Computed values

formula; symmetry; system; method; remark; result
kappa-phase Zr9Mo4O3; -; fluorine replacing oxygen (F_O), 1 in 6; HISS; -; DOS within ~0.4 eV of EF 0.451 states/eV per atom
ordered Sn0.0625Ge0.9375; P-42m; -; GFN1-xTB (tight binding); -; DOS within ~0.4 eV of EF 0.069 states/eV per atom
TaSn4S7Se3; P3m1; neutral tin on the selenium site (Sn_Se) (site 2 of 3), 45-atom cell; r2SCAN+D3(BJ)-ATM; -; DOS within ~0.4 eV of EF 0.221 states/eV per atom
LiAlSnSe4; Imma; -; vdW-DF-cx; doubtful: it includes the strain energy of another functional's geometry; heat of formation -0.75 eV per atom
AuIn; P63/mmc; (10-10) surface, 14.9 Å film; HISS+SOC; doubtful: it includes the strain energy of another functional's geometry; surface energy 0.66 J/m2
V4N2PAs; P-6m2; -; r²SCAN; -; DOS within ~0.2 eV of EF 0.661 states/eV per atom
BaCu3InS4; Ama2; aluminum replacing indium (Al_In), 1 in 4; r²SCAN; -; energy of substitution -1.36 eV
BaSrGa2F10; C2; -; GGA-PBEsol; -; volume per atom 16.6 Å³/atom
HfFeGe; P4/nmm; (001) surface, 18.7 Å film; HSE; doubtful: it includes the strain energy of another functional's geometry; surface energy 1.11 J/m2
cubic Laves phase NbCo2; -; rhodium replacing niobium (Rh_Nb), 1 in 8; r²SCAN; doubtful: the cells may be in different spin or electronic states, so their differences needn't come from the stated change; energy of substitution -2.94 eV
Fe6SiGe2; P-62m; -; GGA-PBEsol; -; "shear sound speed (polycrystalline) 2.876 km s⁻¹; Debye temperature derived from elastic moduli 423.7 K"
Cu2ZnSnS4; I-42m; phosphorus replacing copper (P_Cu), 1 in 8; r²SCAN; -; "a 5.415 Å; unit-cell parameter c 11.09 Å; ⟨dNN⟩ (dopant site, 4-fold coordination) 2.486 Å; ΔV_atom/V_atom 2.443 %"
RhAl3S6(11-20) slab; R-3; 12.0 Å film; HSE; -; valence band maximum below the vacuum level 7.05 eV
Mg2Sc2Ir4B(101) slab; I4/mmm; 18.7 Å film; HSE; doubtful: it includes the strain energy of another functional's geometry; surface energy 1.68 J/m2
BaP2O4H4; P2/c; neutral Ba vacancy, 44-atom cell; DD-RSH-CAM; -; "calculated largest gap near EF 7.072 eV; calculated HOMO-LUMO gap 0.878 eV"
Os2PO5; I4_1/amd; -; HSE; -; calculated band gap 0.00 eV
BaHfF6; Cmme; -; evGW0@r2SCAN; -; calculated band gap 11.47 eV
BaAuSn; P-6m2; -; r²SCAN; doubtful: it relaxed to a cell whose proportions differ from the given one's by over 8%; heat of formation -0.78 eV per atom
FeBiSbF8; Cm; -; HSE; -; "density 5.383 g/cc; nearest-neighbor distance averaged over all atoms 2.064 Å; average distance between Bi and its 8 nearest neighbours 2.452 Å; average distance between Sb and its 8 nearest neighbours 2.435 Å"
ErNiAl; P-62m; (10-10) surface, 6.0 Å film; BEEF-vdW; -; magnetization M 0.82 μB per atom
LaNi2SbN; Cmcm; -; GGA-PBEsol; -; heat of formation -0.72 eV per atom
PdPS; P213; (001) surface, 8.7 Å film; r²SCAN; doubtful: it includes the strain energy of another functional's geometry; surface energy 0.45 J/m2
Au8CuSn2; C2/m; -; r2SCAN+SOC; -; DOS within ~0.4 eV of EF 0.316 states/eV per atom
Mg3Zn4S2Se5; R3m; arsenic replacing sulfur (As_S) (next to 4 Zn), 1 in 6; HSE; -; "calculated largest gap near EF 1.387 eV; calculated HOMO-LUMO gap 0.787 eV; net μ_spin per cell 1 μB; largest local spin magnetic moment μ_spin 0.352 μB"